Formula  Space group  Case  Method  Calculated minimum direct energy gap [eV]
Rb₄Ca₃CdCl₁₂  Im-3m, No. 229  under uniaxial strain of +1.5% in the [001] direction  HSE06@PBE  6.146